| crystal | symmetry | case | functional | remark | result |
|---|---|---|---|---|---|
| GeSe2 glass | - | one CO molecule, diffusion bottleneck in a single cell, its center 2.15 Å from the closest atom of the guest-free glass, closest contact d(C–Se) = 3.03 Å | r²SCAN+rVV10 | a learned potential made the glass | jump length across the barrier 5.5 angstrom; maximum net displacement of a glass atom in the jump over the barrier 1.2 angstrom; single-hop migration barrier from the shallower site (coarser settings) 0.01 eV; energy barrier for that single jump from its lower-energy side at coarser settings 0.69 eV |
| RuSi (ruthenium monosilicide) | Pm-3m | vacancy-assisted Ag migration, replacing ruthenium, with a ruthenium-site vacancy as its partner | PBEsol on r²SCAN geometries | not checked against measurements; an upper bound; activation energies built on it missed their lab check | migration energy for three-dimensional diffusion 3.75 eV; highest saddle-point energy for solute jumps, relative to the most stable solute–vacancy pair 1.79 eV |
| amorphous Ga-Zn oxide (Ga:Zn = 2:1) | - | metal atom (of those within 4 Å) whose 1s level changes most at interstitial H (charge +1) | LAK ΔSCF on r²SCAN geometries | not checked against measurements; a learned potential made the glass; without the cell's charged background, about 0.2 eV higher per unit of positive charge; some sites include a lasting rearrangement of the glass | minimum Zn 2p core-level shift (CLS) across 13 Zn sites, referenced to the mean Zn binding energy in the defect-free film -0.31 eV; highest zinc 2p binding-energy shift among the 13 sites occupied by zinc, with that element's mean in the defect-free film taken as zero 0.84 eV |
| amorphous Si2N2O with 1.7 NH2, 3.4 OH and 3.4 NH per nm² | - | etch step (*NH)2(*O)SiF + HF(g) + NH3(g) → (*NH)2SiF2 + *OH + NH3(g) (HF breaking the Si-O back bond, with NH3 as the proton's relay), at the Si that starts bonded to F at 1.59, O at 1.64, N at 1.69 and N at 1.71 Å, whose 1.64 Å bond breaks, 1.18 nm² cell | transition-state theory on HSE06-D3(BJ)//r²SCAN+rVV10 | r2SCAN+rVV10 missed its lab check on barriers; a proton is already shared or passed in the adsorbed state; its edge-sharing tetrahedra may be unusually reactive; one patch of a glass that a learned potential made; one site of one small amorphous model; the surface is metastable, as it has a lower form | log10 of the rate constant in s⁻¹ for reaction from the adsorbed state at 25 °C -11.7; log10 of the rate constant in s⁻¹ for reaction from the adsorbed state at 250 °C -1.6; log10 of the rate constant in s⁻¹ for reaction from the adsorbed state at 600 °C 3.7 |
| bare β-Si3N4 (10-10) surface | - | B atom (bonded to 3 Cl, and to N of the surface) of intact adsorbed BCl3, θ = 0.76 nm⁻² | r²SCAN+rVV10 | at best metastable, as a reacted form is lower; a bond of the surface opens | smallest bonded B–Cl distance 1.72 angstrom; longest B-Cl bond distance 2.03 angstrom; bond length between adsorbate B and surface N 1.55 angstrom; Δz above the uppermost heavy atom of the adsorbate-free surface 2.0 angstrom |
| cyclo[CH2CH2CH2CH2CH2]* on Al-terminated Ni2Al3(10-11) | - | - | detailed balance with unit sticking on optB88-vdW//rev-vdW-DF2 | the same calculation in rev-vdW-DF2 missed its lab check on binding energies | base-10 logarithm of the desorption rate constant in s⁻¹ at 200 °C 10.5; base-10 logarithm of the desorption rate constant in s⁻¹ at 300 °C 11.3; base-10 logarithm of the desorption rate constant in s⁻¹ at 400 °C 11.8 |
| dissociation of adsorbed Rh(CH2CHCH2)(CO)2 to adsorbed Rh(CH2CHCH2)(CO) and CO on the Rh(111) surface with CH2CHCH2 preadsorbed at a coverage of 2.0 nm⁻² | - | lateral cell area: 1.01 nm² | harmonic transition-state theory on r²SCAN+rVV10//rev-vdW-DF2 | the same calculation in rev-vdW-DF2 missed its lab check on clean surfaces' barriers; no saddle, as the path falls straight to the products; the slab's lower magnetic state isn't used; may be too fast, as any rise to the separated fragments isn't counted | lg(k_fwd/s⁻¹) at 200 °C 13.0; lg(k_fwd/s⁻¹) at 300 °C 13.1; lg(k_fwd/s⁻¹) at 400 °C 13.1; log10 of the reactive sticking coefficient at 300 °C, neglecting site blocking by the layer 0.0 |
| magnesium and tungsten co-doped AlN, hexagonal BN-like polymorph with planarity enforced, 37.5% and 12.5% of cation sites respectively | - | relaxed lattice parameters and positions (zero stress), one Al24Mg18W6N48 SQS, no configurational averaging | LDA | not checked against measurements | a-axis lattice parameter 3.400 angstrom; c lattice parameter 4.228 angstrom |
| gaseous Bi(C3H5O)3 (C3H5O has SMILES C=CC[O-]) | - | derived from the crystal (space group P-1, 8 formula units per primitive cell), ordered approximation to a disordered crystal | rev-vdW-DF2 | - | magnitude of the molecular dipole 2.84 D; ⟨Bi–O⟩ 2.101 angstrom |
| product complex of the gas-phase protolysis Ru(Me-amd)2(CO)2 + (CH3)2NNH2 → Ru(CH3N(CH3)NH)(Me-amd)(CO)2 + HMe-amd | - | singlet; HMe-amd: N,N'-dimethylacetamidine, Me-amd: N,N'-dimethylacetamidinate | r²SCAN-D4//ωB97X-D3(BJ) | not checked against measurements | enthalpy relative to the separated reactants at 298 K -35.8 kJ/mol |
| perovskite BaTiO3 with 1 Mg for Ti and 2 La for Ba in 8 formula units | - | lowest arrangement found, stress-free, space group Cm, pseudocubic axes a ≤ b ≤ c, single domain at 0 K and fixed strain | PBEsol | the same calculation in r2SCAN+rVV10 missed its lab check; a very soft mode makes the permittivity uncertain along one axis; functionals disagree on whether it's polar; the cell is polar, so this may be a frozen ferroelectric's response | smallest principal static dielectric constant εs,min 41.7; intermediate principal static relative permittivity 67.7; maximum principal static relative permittivity 520 |
| MoSi2 (moly disilicide) | I4/mmm | Sb_Si defect, rich limits from the elemental reference phases or the onset of spontaneous vacancy formation, neglecting secondary compound phases | RPBE on r²SCAN geometries | not checked against measurements; may not be converged with the cell's size | defect formation energy of dissolved Sb, Mo-rich chemical potentials, bulk Sb reference 1.55 eV; defect formation energy of dissolved Sb, Si-rich chemical potentials, bulk Sb reference 2.24 eV |
| SiH3OCH(CH3)2 on the Si/Ti-terminated C54 TiSi2(131) surface (a < b < c setting) | - | - | rev-vdW-DF2 | this method missed its lab check on binding energies; some starts fell apart, so it may be short-lived | adsorption Gibbs free energy ΔG_ads(T, p) at T = 200 °C and p = 10 Pa, harmonic approximation -0.55 eV; adsorption Gibbs free energy ΔG_ads(T, p) at T = 300 °C and p = 10 Pa, harmonic approximation -0.26 eV; adsorption Gibbs free energy ΔG_ads(T, p) at T = 400 °C and p = 10 Pa, harmonic approximation 0.02 eV |
| reaction Cu(dmap)* → Cu(CH3N(CH2)CH2CH(CH3)O)* + H* on Al/Cu-terminated θ-CuAl2(101) | - | dmap: 1-dimethylamino-2-propoxide | optB88-vdW//rev-vdW-DF2 | the same calculation in rev-vdW-DF2 missed its lab check | ETS − EIS, with the adsorbed reactant as initial state 1.91 eV |
| WS2 (tungsten(IV) sulfide) | - | primary knock-on sulfur atom, 2H stacking, PKA with 3 bonded W, 150-atom cell, 0 K, lattice from r2SCAN+rVV10, launched along [-0.11 -0.89 1 -0.55] (104° from a bonded neighbour), path 1.1 Å from the S atom 4.7 Å in front | r²SCAN molecular dynamics | - | highest kinetic energy reached by any atom except the primary knock-on atom after a recoil of 6.91 eV 1.2 eV; highest kinetic energy reached by any atom except the primary knock-on atom after a recoil of 8.29 eV 1.3 eV; highest kinetic energy reached by any atom except the primary knock-on atom after a recoil of 9.95 eV 0.7 eV; highest kinetic energy reached by any atom except the primary knock-on atom after a recoil of 11.9 eV 1.0 eV; highest kinetic energy reached by any atom except the primary knock-on atom after a recoil of 14.3 eV 0.8 eV; highest kinetic energy reached by any atom except the primary knock-on atom after a recoil of 15.7 eV 2.1 eV |
| Pd(111) (clean surface) | - | surface Pd atom (bonded to H and 9 Pd, and to Si of the adsorbate; 0.1 Å above the adsorbate-free surface's top heavy atom) beside reacted SiH4 (split into SiH (on Pd) and 3 × H (on Pd)), θ = 0.95 nm⁻² | PBEsol ΔSCF on r²SCAN+rVV10 geometries | its lab check passed, but had no case like this; other products may be lower | Pd 3d5/2 core-level binding energy (CLBE, Fermi-level reference, aligned to one measured peak) 335.95 eV; XPS chemical shift of Pd 3d5/2 from the substrate component 0.86 eV |
| monoclinic hafnium dioxide | - | (C_O–Zr_Hf) defect complex, charge +3, spin 1/2, on the O site with 3 Hf at a mean 2.08 Å, about C1 symmetry, nucleus: O with 4 Hf at 2.12 to 2.28 Å, 2.52 Å from the atom with the most spin | DD-PBE0 on HSE06 geometries | - | Fermi contact hyperfine coupling a_iso of ¹⁷O -13.3 MHz; uniaxial hyperfine constant b of the oxygen-17 nucleus (A∥ = a + 2b) -3.43 MHz; eQV_zz/h at the ¹⁷O nucleus -1.07 MHz; site spin magnetisation (Voronoi-cell integration) 0.025 electrons |
| glassy HfOF2 | - | ligand transfer F* + Si(CH3)4 → CH3* + SiF(CH3)3, which hands CH3 to a top Hf atom (originally bonded to 6 F), A = 1.39 nm² per surface cell | r²SCAN+rVV10 | one site of one small amorphous model | C-Hf separation at the saddle point (bond formed in the reaction) 2.30 angstrom; Si-F separation at the saddle point (bond formed in the reaction) 1.97 angstrom; Si-C separation at the saddle point (bond broken in the reaction) 2.44 angstrom; F-Hf separation at the saddle point (bond broken in the reaction) 2.05 angstrom; lower bound on the magnitude of the transition-state imaginary frequency 221 1/cm |
| c-indium sesquioxide | - | (Mo_In–F_i) defect complex, charge +1, spin 1/2, on the In site with 6 O at a mean 2.19 Å, about C1 symmetry, nucleus: In with 6 O at 2.17 to 2.31 Å, 3.75 Å from the atom with the most spin | PBEsol on HSE06 geometries | - | ¹¹⁵In nuclear quadrupole coupling constant 174 MHz; site spin magnetisation (Voronoi-cell integration) 0.008 electrons |
| α-cristobalite SiO2(101) with 4.9 single silanols per nm² | - | O atom (in C4H11O2Si; bonded to C and Si; accepting an H bond from O; one of 2 alike) of the adsorbed product of the step O-Si(OEt)3* → O-SiH(OEt)2* + MeCH=O (earlier: Si(OEt)4 binds at O-H and loses OEt as EtOH), coverage 0.61 per nm² | HSE06 ΔSCF on r²SCAN+rVV10 geometries | not checked against measurements; the product may have lower forms | ΔEB(O 1s) relative to O bound to C and Si in gaseous Si(OC₂H₅)₄ 0.72 eV |
| InP (indium monophosphide) | - | Ce_In defect | HSE06 | - | Ce–P nearest-neighbour bond length for charge 0 2.73 angstrom; cerium displacement from the lattice site in the 0 charge state 0.34 angstrom |
| grain boundary diffusion of Al along the Σ5 (310)[001] symmetric tilt grain boundary in fcc Ir | - | - | RPBE | the same calculation in r2SCAN missed its lab check | diffusion barrier of the Al_IrV_Ir pair along [001] 1.31 eV; diffusion barrier of the Al_IrV_Ir pair along [1-30] 1.47 eV; Em of the Al interstitial/interstitialcy along [001] 1.79 eV; Em of the Al interstitial/interstitialcy along [1-30] 1.41 eV |
| parallel-plate capacitor of wurtzite-type Al0.67Sc0.33N(0001) with both Al(111) plates grounded | - | 8 cation planes thick, ordered alloy with zigzag chains of the rarer cation, fcc Al strained to fit the film, abrupt single-domain model, polarized from bottom to top, with one N vacancy in the outermost layer at the top interface, one per 55 Å², neutral cell, planes counted from the interface that the polarization points away from | r²SCAN+rVV10 | not checked against measurements; an electrode reconstructed | shift of the local bands in cation layer 1 caused by the defect, measured from the Fermi energy -0.01 eV; shift of the local bands in cation layer 2 caused by the defect, measured from the Fermi energy -0.03 eV; shift of the local bands in cation layer 3 caused by the defect, measured from the Fermi energy -0.06 eV; shift of the local bands in cation layer 4 caused by the defect, measured from the Fermi energy -0.10 eV; shift of the local bands in cation layer 5 caused by the defect, measured from the Fermi energy -0.15 eV; shift of the local bands in cation layer 6 caused by the defect, measured from the Fermi energy -0.17 eV |
| single H substituting for one O in amorphous In–Ge oxide of composition In:Ge = 5:1 | - | n = 12 electron-trap sites, EF = E_CBM | HSE06 | a learned potential made the glass; not checked against measurements | percentage of sites whose stable charge state is +1 100 % |